DFT results

Formula & Space group & System & Theory & Remark & Result \\
\hline
CdPbTe$_2$ & P4/mmm & - & r2SCAN meta-GGA & - & second-order elastic constant C$_{13}$ 17.21 GPa; second-order elastic constant C$_{33}$ 104.2 GPa; second-order elastic constant C$_{44}$ 15.70 GPa; isotropic Poisson ratio (VRH) 0.283; isotropic aggregate V$_P$ 3.176 km/s; transverse acoustic velocity v$_T$ in polycrystalline form 1.747 km/s \\
elemental tantalum & Fd$\bar{3}$m & - & DFT-LDA & - & electronic density of states near the Fermi level (within about 0.2 eV) 0.991 states/eV per atom \\
Ti$_5$VC$_6$ & C2/m & - & DFT (PBEsol) & - & mean atomic volume 10 Å3/atom \\
ordered Nb$_3$In$_{0.5}$Ga$_{0.5}$ & Pm$\bar{3}$ & +2.4% uniaxial strain along [111] & DFT (PBEsol) & - & calculated band gap E$_g$ 0.0 eV \\
LiScO2 & R-3m & - & TASK & - & calculated band gap E$_g$ 5.6 eV \\
YTaN$_2$O & P4mm & at 10 GPa & r2SCAN meta-GGA & - & second-order elastic constant C$_{13}$ 147.1 GPa; second-order elastic constant C$_{33}$ 242.7 GPa; second-order elastic constant C$_{44}$ 46.82 GPa; isotropic Poisson ratio (VRH) 0.338; isotropic aggregate V$_P$ 6.028 km/s; transverse acoustic velocity v$_T$ in polycrystalline form 2.981 km/s \\
GeIn$_4$STe$_6$ & P$\bar{3}$m1 & -3% biaxial strain in the (0001) plane, other dimensions held & HSE06 hybrid DFT & - & calculated band gap E$_g$ 0.0 eV \\
Ag$_3$AsO$_3$ & R3c & - & r2SCAN meta-GGA & - & mean atomic volume 14 Å3/atom \\
K5H4Br & R-3m & - & PET-MAD-S 1.6 (machine-learned potential) & - & Voigt–Reuss–Hill shear modulus 10.86 GPa; polycrystalline Young's modulus (Hill) 25.96 GPa; second-order elastic constant C$_{11}$ 27.14 GPa; second-order elastic constant C$_{12}$ 6.78 GPa; second-order elastic constant C$_{13}$ 8.80 GPa; second-order elastic constant C$_{33}$ 24.85 GPa \\
CuGaSnSe$_4$ & Imma & - & PET-OMat-S (machine-learned potential) & - & lowest zone-center optical phonon frequency (negative if imaginary) 44.85 1/cm \\
CuNi$_2$AuIn$_2$ & Cmmm & on the lattice of PdNi2AuIn2 & TPSS & - & electronic density of states near the Fermi level (within about 0.2 eV) 0.591 states/eV per atom \\
Gd2Li2In & P4/mbm & - & HSE06 hybrid DFT & - & E$_{form}$ -0.2 eV per atom \\
PbSn2HgTe4 & Imma & Imma order with 62% unlike pairs & DFT-LDA & doubtful: it includes the strain energy of another functional's geometry & relative energy E$_{rel}$ (reference: P2/m ordering) 2.147 meV atom⁻¹ \\
RbSbSeTe & R3m & on the lattice of KSbSeTe & r2SCAN meta-GGA & - & CBM effective mass 0.17 m0 \\
Sb$_2$S$_2$Se & R$\bar{3}$m & - & rev-vdW-DF2 & - & lowest zone-center optical phonon frequency (negative if imaginary) 56.50 1/cm \\
FeCoNi$_6$ & Cmcm & +1% biaxial strain in the (010) plane & DFT (PBEsol) & - & net magnetic moment μ 1.1 μB/atom \\
PuGe$_2$ & P6/mmm & - & r2SCAN meta-GGA & not the ground state; doubtful: the cell isn't fully relaxed & second-order elastic constant C$_{12}$ 96.91 GPa; second-order elastic constant C$_{13}$ 38.88 GPa; second-order elastic constant C$_{33}$ 45.58 GPa; second-order elastic constant C$_{44}$ 7.67 GPa; largest single-site spin moment (m$_{max}$) 5.296 μ_B; isotropic Poisson ratio (VRH) 0.441 \\
Sr$_2$AgO$_2$Br & R$\bar{3}$m & - & SCAN & - & mean atomic volume 23 Å3/atom \\
BaRhO6I & P312 & at 15 GPa & HSE06 hybrid DFT & - & c 5.376 angstrom; volumetric mass density 6.363 g/cm^3; d$_{min}$(Ba–first shell) 2.511 angstrom; first-shell Ba bond distance (max.) 2.511 angstrom; relative change in volume ΔV/V$_0$ -11.07 % \\
Y$_3$Ru$_2$Zn$_4$ & C2/m & - & PET-OMat-S (machine-learned potential) & - & mean atomic volume 20 Å3/atom \\
Li2Cu2CrTe4 & C2/m & - & PET-OMat-S (machine-learned potential) & - & mean atomic volume 22 Å3/atom \\
Ca$_2$ZnNSb & P2$_1$/m & -1% biaxial strain in the (100) plane & optB88-vdW & - & calculated band gap E$_g$ 0.2 eV \\
TiFe3Ga2 & P4/mmm & - & DFT (PBEsol) & - & volumetric mass density 8.129 g/cm^3; mean nearest-neighbour distance 2.491 angstrom; lattice parameter a 2.917 angstrom; c 8.517 angstrom; ⟨d$_{NN}$⟩ (Ga site, 8-fold coordination) 2.499 angstrom \\
InAl3Se2Te4 & Imm2 & - & DFT-LDA & - & calculated band gap E$_g$ 0.0 eV \\